DFT results

At the r2SCAN level, the Σ3 asymmetric tilt GB in fcc Rh, (22-1) plane of one grain facing (001) of the other, tilt axis [1-10] shows a largest cavity radius, center to nearest nucleus of 2.03 Å. According to r2SCAN, the (10-14) twin boundary of WC (WC structure) has a largest cavity radius, center to nearest nucleus of 1.96 Å. At the r2SCAN level, the (10-14)[1-210] symmetric tilt grain boundary in hcp Ti (remark: r2SCAN puts another bulk phase lower; may depend on the cell's size) shows a largest cavity radius, center to nearest nucleus of 2.28 Å. At the r2SCAN level, the (32-52) twin boundary in hcp Zr (remark: r2SCAN puts another bulk phase lower; a lower structure may exist; may depend on the cell's size) shows a largest cavity radius, center to nearest nucleus of 2.29 Å. According to r2SCAN, the asymmetric 33.6° grain boundary (-2 -13 5)/(-3 -3 2) (Σ33) in CsCl-type RuAl has a radius of the largest sphere containing no nuclei of 2.04 Å. According to r2SCAN, the Σ11 (113)[1-10] symmetric tilt grain boundary in rock-salt TiN has a largest cavity radius, center to nearest nucleus of 2.31 Å. At the r2SCAN level, a twin boundary parallel to (-203) in β-phase Ga2O3 (remark: may depend on the cell's size) shows a largest cavity radius, center to nearest nucleus of 2.16 Å. According to r2SCAN, the Σ11(332)[1-10] symmetric tilt GB in fcc Ag has a largest cavity radius, center to nearest nucleus of 2.32 Å. At the r2SCAN level, the asymmetric 61.9° grain boundary (1 -5 5)/(-7 -1 1) (Σ17) in bcc Nb (remark: may depend on the cell's size) shows a radius of the largest sphere containing no nuclei of 2.18 Å. According to r2SCAN, the Σ27 (115)[1-10] symmetric tilt grain boundary in fluorite NiSi2 has a largest cavity radius, center to nearest nucleus of 2.44 Å. According to r2SCAN, the asymmetrical [110] tilt boundary (0 0 1)∥(-2 2 1) (70.5° misorientation) in NiAl with the CsCl structure has a radius of the largest sphere containing no nuclei of 2.06 Å. According to r2SCAN, the Σ83 (735)[11-2] symmetric tilt grain boundary in rock-salt MgO has a largest cavity radius, center to nearest nucleus of 2.16 Å. At the r2SCAN level, the Σ3 (110)/(114) [1-10] asymmetric tilt GB in bcc W shows a largest cavity radius, center to nearest nucleus of 2.17 Å. At the r2SCAN level, the (11-20) twin interface in MoP (WC type) shows a largest cavity radius, center to nearest nucleus of 2.22 Å. At the r2SCAN level, the Σ11 (77-1)/(-5-57)[1-10] asymmetric tilt grain boundary in diamond-cubic C (remark: a lower structure may exist) shows a largest cavity radius, center to nearest nucleus of 1.80 Å. According to r2SCAN, the (0 0 1)/(-7 7 2) asymmetric tilt boundary of fcc copper with a 78.6° rotation around the common [110] axis (remark: a lower structure may exist; may depend on the cell's size) has a radius of the largest sphere containing no nuclei of 1.94 Å. At the r2SCAN level, the Σ79 (11 1 6)[11-2] symmetric tilt grain boundary in bcc Ta shows a largest cavity radius, center to nearest nucleus of 2.13 Å. According to r2SCAN, the Σ27 (115)[1-10] symmetric tilt grain boundary in CsCl-type RhAl has a largest cavity radius, center to nearest nucleus of 2.13 Å. At the r2SCAN level, the Σ27 (115)[1-10] symmetric tilt grain boundary in L12 Al3Sc shows a largest cavity radius, center to nearest nucleus of 2.25 Å. At the r2SCAN level, the Σ67 (972)[-111] symmetric tilt grain boundary in bcc Mo shows a largest cavity radius, center to nearest nucleus of 2.11 Å. According to r2SCAN, the (211) twin boundary in C54 TiSi2 (with a the shortest axis and c the longest) has a largest cavity radius, center to nearest nucleus of 2.07 Å. According to r2SCAN, the Σ3 (110) twist grain boundary in diamond-cubic Ge has a largest cavity radius, center to nearest nucleus of 2.79 Å. According to r2SCAN, the Σ9 (111)/(-1-15)[1-10] asymmetric tilt grain boundary in diamond-cubic Si has a largest cavity radius, center to nearest nucleus of 2.65 Å. At the r2SCAN level, the (1 1 12)[1-10] symmetric tilt GB in C11b-structured WSi2 shows a largest cavity radius, center to nearest nucleus of 2.07 Å.